I41/amd Sn(100) on F-43m GaN(110) / r2SCAN+rVV10 with HSE06 band edges (remark: this method failed a lab check: a barrier's change between two metals on one substrate) / n-SBH: 0.82 eV / p-SBH: 2.18 eV
rhombohedral Pd20Te7(11-20) on a trigonal La2O3(0001) substrate / r2SCAN+rVV10 with HSE06 band edges (remark: this method failed a lab check: a barrier's change between two metals on one substrate) / n-SBH: 2.70 eV / p-SBH: 2.57 eV
R-3m PtCoO2(0001) on P63mc AlN(11-20) / r2SCAN+rVV10 with HSE06 band edges (remark: this method failed a lab check: a barrier's change between two metals on one substrate) / n-SBH: 3.94 eV / p-SBH: 1.70 eV
cubic SrMg(111) on an orthorhombic AgCu2PS4(110) substrate / r2SCAN+rVV10 with HSE06 band edges (remark: this method failed a lab check: a barrier's change between two metals on one substrate) / n-SBH: 1.24 eV / p-SBH: 1.25 eV
Pnma PtSi(100) on P63mc AlN(10-10) / r2SCAN+rVV10 with HSE06 band edges (remark: this method failed a lab check: a barrier's change between two metals on one substrate) / n-SBH: 3.03 eV / p-SBH: 2.61 eV
substitutional As on the Si site at the NiSi(010)/Si(001) interface, 1.69×10¹⁴ per cm² / r2SCAN (remark: a nearly equal site gives another shift; an idealized interface; this method failed its lab check) / electron Schottky barrier height: 0.34 eV / Φ_Bp: 0.44 eV
hexagonal TaB2(10-12) on a PbFCl-type BaHBr(001) substrate / r2SCAN+rVV10 with HSE06 band edges (remark: this method failed a lab check: a barrier's change between two metals on one substrate) / n-SBH: 1.59 eV / p-SBH: 2.49 eV
cubic TaC(100) on a cubic GaSb(100) substrate / r2SCAN+rVV10 with HSE06 band edges (remark: this method failed a lab check: a barrier's change between two metals on one substrate) / n-SBH: 0.54 eV / p-SBH: 0.07 eV